Calculated properties

Mn2Pt intermetallic (space group P4/mmm, tetragonal) by r²SCAN => shear modulus 82 GPa, Young's modulus 205 GPa
lanthanum palladium germanide La2PdGe2 (space group I4_1md, tetragonal) by GGA-PBEsol => volume 24 Å³ per atom